First-principles data

DFT-r2SCAN gives a (101)-oriented surface of SrMg2PtAu (space group I4mm, no. 107) (terminated by Mg over Au and, on the other side, terminated by Sr over Mg) a mean surface energy γ of 0.96 J m⁻² and an isotropic part of the mean tensile surface stress of 0.6 N/m.

DFT-r2SCAN gives a (10-14)-oriented surface of MgHgS2 (space group R3m, no. 160) (terminated by a half layer of MgHg over S) a mean surface energy γ of 0.56 J m⁻² and an isotropic part of the mean tensile surface stress of -0.7 N/m.

DFT-r2SCAN predicts that a (0001)-oriented surface of Co6Sn4B (space group P63/mmc, no. 194) (terminated by 2 Sn over 3 Co and, on the other side, terminated by 3 Co over Sn) has a mean surface energy γ of 1.06 J m⁻² and an isotropic part of the mean tensile surface stress of 0.6 N/m.

DFT-r2SCAN gives a (001)-oriented surface of SnGe2Si (space group I-42d, no. 122) (terminated by 2 Ge over SnSi and, on the other side, terminated by SnSi over 2 Ge) a mean surface energy γ of 1.00 J m⁻², an empty surface state depth below E_C of 0.77 eV and an isotropic part of the mean tensile surface stress of 0.9 N/m.